Simulation summary

Within scalar-relativistic r2SCAN, the K–Ag pair (neutral atoms, isolated) (lowest-energy spin-unrestricted solution found) is found to have an expectation value of the S² operator with the atoms 1.2 Å apart of 0.00, an expectation value of the S² operator with the atoms 1.3 Å apart of 0.00, an expectation value of the S² operator with the atoms 1.4 Å apart of 0.00, an expectation value of the S² operator with the atoms 1.5 Å apart of 0.00, an expectation value of the S² operator with the atoms 1.6 Å apart of 0.00 and an expectation value of the S² operator with the atoms 1.8 Å apart of 0.00.
amorphous InGaZnO4 containing an H_i defect (Ga–H–In bridge in charge state -1, Ga–H 1.76 Å, H–In 1.97 Å, min. H···O separation 2.47 Å) was studied in r2SCAN (remark: a learned potential made the glass; this method's wavenumbers just missed their lab check), where its ω_max of H (harmonic) equals 1391 cm^-1 and its net atomic charge of H from Bader analysis equals -0.49 e.
Within rev-vdW-DF2, the reaction Ni(dmap)* + H* → Ni* + Hdmap* on Al/Ni-terminated NiAl(110) (Hdmap: 1-dimethylamino-2-propanol, dmap: 1-dimethylamino-2-propoxide) is found to have a r(Ni···O) of the scissile bond in the transition structure of 2.47 Å, a TS O···H distance (bond formation) of 1.30 Å, an imaginary frequency of the transition state (magnitude, rigid slab) of 1142 cm^-1, a net Bader charge of the adsorbate at the transition state of -1.15 e and a ZPE correction to the forward barrier of -0.07 eV.
An In atom (bonded to 5 O; 3.92 Å from the defect) at an O vacancy holding two H (charge 0; as two H on metals; the missing O was bonded to 2 In and 1 Ga; nearest metals Ga at 1.9 Å, In at 2.1 Å, In at 2.2 Å, Ga at 3.6 Å and In at 3.7 Å) in indium gallium oxide (amorphous, 1 In per 1 Ga) was studied in r2SCAN (remark: such values missed their lab check, which had only other elements; a learned potential made the glass; the sign means little, as η is near 1), where its ¹¹⁵In NQCC (C_Q) equals 152 MHz and its EFG asymmetry parameter η equals 0.95.
SiF3* → SiF2* + F* on the Si-terminated (10-11) surface of hexagonal MoSi2 was studied in rev-vdW-DF2, where its r(Si···F) of the scissile bond in the transition structure equals 2.10 Å, its imaginary frequency of the transition state (magnitude, rigid slab) equals 118 cm^-1, its net Bader charge of the adsorbate at the transition state equals -0.73 e and its ZPE correction to the forward barrier equals -0.02 eV.
the gas-phase dissociation AsH(NHMe)2 → AsH(NHMe) + NHMe was studied in CCSD(T)//ωB97X-D3(BJ) (remark: not checked against measurements), where its BDE(0 K) equals 2.64 eV.
Within r2SCAN+rVV10, one CH4 molecule in organosilicate glass (SiCOH) with two methyl groups to three Si (modelled as Si27C18O45H54) (at one cell's bottleneck, centred 1.69 Å from the nearest atom of the undisturbed glass, closest contact H to H 2.03 Å) (remark: the glass is a bond-switching model) is found to have a jump length across the barrier of 4.8 Å, a maximum host-atom displacement between the endpoints of the migration step of 1.8 Å, an activation energy for that single hop out of the shallower well (coarser computational settings) of 0.60 eV and a single-hop migration barrier from the deeper site (coarser settings) of 0.75 eV.
An O atom (bonded to 2 In and 1 Ga; 3.27 Å from the defect) at interstitial H (charge -1; as H on metal; nearest metals In at 1.8 Å, Ga at 1.9 Å, Ga at 3.2 Å, In at 3.3 Å and Ga at 3.7 Å) in amorphous In-Ga oxide (In:Ga = 1:2) was studied in LAK on r2SCAN geometries (remark: such values missed their lab check; a learned potential made the glass; usually not the lowest form at this charge), where its ¹⁷O C_Q equals 4.80 MHz.
Within PBEsol, Zr_Si in zinc-blende GeSi (ordered structure, neutral charge state, off-center Zr) (remark: from a small supercell, whose images affect the defect strongly) is found to have a Zr–Ge distance for the 3 nearest Ge atoms among the neighbors of Zr and of its initial site of 2.56 Å, a k_stretch(Zr–Ge) for the 3 nearest Ge neighbouring Zr or its starting site of 9.3 eV/Å², a Zr–Ge distance (4th nearest Ge among the neighbors of Zr and of its original site) of 2.93 Å, a Zr–Ge bond-stretching force constant (4th closest Ge atom among the neighbours of Zr and of its original site) of 2.1 eV/Å², a Zr–Si distance for the 3 nearest Si atoms among the neighbors of Zr and of its initial site of 3.10 Å and a k_stretch(Zr–Si) for the 3 nearest Si neighbouring Zr or its starting site of 1.0 eV/Å².
SrTiO3 perovskite (2 Na_Sr + 1 O vacancy per 4 f.u.) (zero-stress geometry with Cm symmetry, lowest-energy atomic arrangement found, axes chosen so that a_pc ≤ b_pc ≤ c_pc) was studied in r2SCAN+rVV10 (remark: not checked against measurements; omits the quantum motion that keeps real SrTiO3 non-polar; includes local shifts around the defects), where its mean polar off-centring of titanium along the a axis equals 0.000 Å, its average b-axis polar displacement of titanium atoms equals 0.163 Å, its polar displacement parallel to c averaged over titanium sites equals 0.120 Å and its polarization estimated from nominal ionic charges equals 26.2 μC/cm2.
Within rev-vdW-DF2//r2SCAN+rVV10, the ligand transfer F* + BCl3 → Cl* + BFCl2, which hands Cl to a top Al atom (originally bonded to 3 O and 3 F; already with 2 Cl in place of as many F) on fluorinated α-Al2O3(0001), with 15.3 F per nm² (1.37 nm² cell) (remark: not checked against measurements) is found to have an initial-state adsorption energy E_ads (negative values indicate binding) of -0.29 eV.
Within B3LYP-D4/C-PCM with no outer waters, Hg(NH3)(H2O)5²⁺ (aq) (singlet with a distorted octahedral ligand arrangement) is found to have a maximum harmonic vibrational wavenumber of 3835 cm^-1.